compound, space group, case, functional, remark, result
AcScO₃, Imma, "Zr_Ac, substitution level 1/8", LDA, -, theoretical width of the largest electronic gap close to EF 3.591 eV; theoretical ε(lowest unoccupied) − ε(highest occupied) 0.050 eV
Ta₂MoFe, Fm-3m, -, EAM (force field), -, average volume per atom 15.4 Å³/atom
La₂Zn₅Al₃, P-4m2, -, r2SCAN, -, average DOS within approximately ±0.4 eV of the Fermi level 0.403 states/eV per atom
CuIrS₂, P2₁/m, "V_S× (site 2 of 2), 32-atom cell, μi = μi(pure element)", r2SCAN, doubtful: it includes the strain energy of another functional's geometry, E_form 2.52 eV
PdRhSe3, R-3, "(10-10) surface, 7.3 Å film", PET-OMAD-S (machine-learned potential), -, specific surface energy 0.77 J m⁻²
TiV2, -, "(110) film, about 9 Å thick, with Hf for the outermost Ti", HSE06, -, theoretical band gap 0.00 eV
Fe2P-type MnFeP, -, "P_Fe×, supercell of 27 atoms", rMS-RPBEl, -, average DOS within approximately ±0.4 eV of the Fermi level 0.528 states/eV per atom; spin polarization P close to the Fermi level -33.55 %; net spin magnetization integrated over the cell 35.44 μ_B; largest atomic spin magnetic moment 3.138 μ_B
MgTiAu₄ (101), P4/mmm, 12.7 Å thick film, MGGAC, -, theoretical band gap 0.00 eV
Y₈C₃NS₄, R-3m, -, HSE12, -, average DOS within approximately ±0.4 eV of the Fermi level 0.122 states/eV per atom
TaOCl₂Br, C2/m, "V_Br×, supercell of 30 atoms", DD-r2SCANH, doubtful, theoretical width of the largest electronic gap close to EF 2.433 eV
Y₆Ga₂O, Fm-3m, -, vdW-DF2, doubtful: it includes the strain energy of another functional's geometry, enthalpy of formation -0.84 eV/atom
CdCo₂F₆, P-31m, -, MACE-MPA-0 (machine-learned potential), -, shear modulus (VRH average) 27.79 GPa; VRH Young's modulus 74.24 GPa; C11 114.9 GPa; C12 61.39 GPa; C13 61.43 GPa; C33 86.87 GPa
FePd5Cu6, Immm, -, MACE-MPA-0 (machine-learned potential), without LO-TO splitting, highest phonon wavenumber at q = 0 (without LO–TO splitting) 217 cm-1
Mg2Pd3Sn2, R3m, -, PET-OMat-S (machine-learned potential), -, average volume per atom 19.0 Å³/atom
ErTiGe, P4/nmm, "(001) surface, 7.6 Å film", r2SCAN, -, magnetic moment 1.14 Bohr magnetons per atom
YGeBi, Cmcm, -, r2SCAN, -, theoretical band gap 0.00 eV